| formula | space group | functional | a [Å] | lattice constant c [Å] |
|---|---|---|---|---|
| Ir3 Ti1 | P6_3/mmc, No. 194 | r2SCAN meta-GGA | 5.486 | 4.398 |
| Hf1 Nb1 Ta1 | P3m1, No. 156 | r2SCAN meta-GGA | 4.746 | 2.968 |